DFT results

Co$_4$CdIn$_3$ [No. 123] (keeping the Co$_4$ZnIn$_3$ lattice) was studied in LDA, where its calculated energy gap equals 0.0 eV.
Within HSE06, PtIrCu$_2$Al$_6$ [No. 156] is found to have a calculated energy gap of 0.0 eV.
Within r2SCAN, Cu2CaSiTe4 [I-42m] is found to have a calculated energy gap of 1.1 eV.
Within mBEEF, SrHOI [No. 186] is found to have a calculated energy gap of 4.6 eV.